DFT results

Within LDA, Pb3Sn3S4Se2 (space group P3m1) is found to have a computed widest gap near the Fermi level of 0.328 eV and a computed gap between filled and empty levels of 0.328 eV.

Within HSE06, substitutional indium on the thallium site (InTl) in Cs2TlSb (space group P21/m) (25% In) is found to have a computed widest gap near the Fermi level of 0.826 eV and a computed gap between filled and empty levels of 0.826 eV.

Neutral antisite radium on the cadmium sublattice (RaCd) in RaCdSbF (space group P4/nmm) (32-atom cell) was studied in TASK, where its computed widest gap near the Fermi level equals 0.969 eV and its computed gap between filled and empty levels equals 0.969 eV.

A neutral Ba interstitial in KBaSb (space group P31m) (27-atom cell) was studied in LDA, where its computed widest gap near the Fermi level equals 0.419 eV and its computed gap between filled and empty levels equals 0.000 eV.

A neutral S vacancy (site 5 of 10) in KTaS5 (space group P21/c) (56-atom cell) was studied in RS-DDH, where its computed widest gap near the Fermi level equals 2.253 eV and its computed gap between filled and empty levels equals 2.253 eV.

Within GW (G0W0 from r2SCAN), a potassium-on-rubidium substitution in RbBeCl3 (rubidium beryllium chloride) (space group C2/m) (1-in-6 replacement) is found to have a computed widest gap near the Fermi level of 8.301 eV and a computed gap between filled and empty levels of 8.301 eV.

Within DD-PBE0, Sb substituting for Ta in TaCl4 (space group C2/m) (1 in 12) is found to have a computed widest gap near the Fermi level of 2.512 eV and a computed gap between filled and empty levels of 2.512 eV.

Re substituting for Ta in TaVO5 (space group Pnma) (1 in 4) was studied in B3LYP (remark: doubtful: the moment doesn't fit the electron count, so bands are partly filled on this k-mesh), where its computed widest gap near the Fermi level equals 1.768 eV, its computed gap between filled and empty levels equals 0.000 eV, its net spin moment of the cell equals 1.5 μB and its largest spin moment on one atom equals 0.649 μB.

Substitutional chlorine on the sulfur site (ClS) in KNa2PO3S (space group Cm) (1 in 4) was studied in DD-r2SCANH, where its computed widest gap near the Fermi level equals 4.803 eV, its computed gap between filled and empty levels equals 4.803 eV, its net spin moment of the cell equals 1 μB and its largest spin moment on one atom equals 0.150 μB.

Within TASK, substitutional bromine on the iodine site (BrI) in a sheet of thorium nitride iodide (ThNI) (12.5% Br) is found to have a computed widest gap near the Fermi level of 3.797 eV and a computed gap between filled and empty levels of 3.797 eV.

Within DD-PBE0, RbNiC2N2Cl (space group I4/mmm) is found to have a computed widest gap near the Fermi level of 4.184 eV, a computed gap between filled and empty levels of 4.184 eV and a largest spin moment on one atom of 1.667 μB.

Within HSE12, Ca9Sn3O2 (space group P-3m1) is found to have a computed widest gap near the Fermi level of 0.716 eV and a computed gap between filled and empty levels of 0.716 eV.